At the learned potential, on a structure that it relaxed and DFT didn't level, the ScHf$_2$PtGeSi (010) surface (space group Cmcm) (slab: large) shows a CO adsorption energy from a machine learning potential (structure relaxed with that potential, not DFT) of -1.37 eV.

At the learned potential, on a structure that it relaxed and DFT didn't level, the PdPtGa$_2$Al (01$\bar{1}$1) surface (space group P3m1) shows a CO adsorption energy from a machine learning potential (structure relaxed with that potential, not DFT) of -0.82 eV.

At the learned potential, on a structure that it relaxed and DFT didn't level, the Ru$_3$Zn (100) surface (space group Pbcm) shows a CO adsorption energy from a machine learning potential (structure relaxed with that potential, not DFT) of -1.00 eV.

According to learned potential, on a structure that it relaxed and DFT didn't, the Na$_2$HfTe$_3$ (131) surface (space group C2/m) (slab: large) has a CO adsorption energy from a machine learning potential (structure relaxed with that potential, not DFT) of -0.65 eV.

At the learned potential, on a structure that it relaxed and DFT didn't level, the Ti$_2$Fe$_2$CoGa (11$\bar{2}$0) surface (space group P$\bar{3}$m1) shows a CO adsorption energy from a machine learning potential (structure relaxed with that potential, not DFT) of -2.09 eV.

At the learned potential, on a structure that it relaxed and DFT didn't level, the ScZr$_5$N$_6$ (10$\bar{1}$) surface (space group C2/m) shows a CO adsorption energy from a machine learning potential (structure relaxed with that potential, not DFT) of -0.63 eV.

According to learned potential, on a structure that it relaxed and DFT didn't, the (100) surface of Zr2IrPtAuHg (space group Amm2) has a CO adsorption energy from a machine learning potential (structure relaxed with that potential, not DFT) of -1.70 eV.

At the learned potential, on a structure that it relaxed and DFT didn't level, the RhAuSn$_2$ (011) surface (space group Pmma) shows a CO adsorption energy from a machine learning potential (structure relaxed with that potential, not DFT) of -1.42 eV.

According to learned potential, on a structure that it relaxed and DFT didn't, the ZrPtAu (110) surface (space group I4mm) has a CO adsorption energy from a machine learning potential (structure relaxed with that potential, not DFT) of -0.89 eV.